Simulation summary

* Sr2CrMoO8 (space group I-4m2): r2SCAN meta-GGA (remark: doubtful) calculated density 3.850 g cm⁻³, nearest-neighbor distance averaged over all atoms 1.851 Å, length of lattice vector a 7.624 Å, c lattice constant 6.695 Å, average of the 8 shortest interatomic distances from the Sr site 2.601 Å
* InGaAl2SbAs3 (space group Amm2): GGA-PBEsol calculated density 4.742 g cm⁻³, nearest-neighbor distance averaged over all atoms 2.497 Å, length of lattice vector a 4.166 Å, unit cell dimension b 8.354 Å, c lattice constant 11.77 Å, average of the 4 shortest interatomic distances from the Sb site 2.635 Å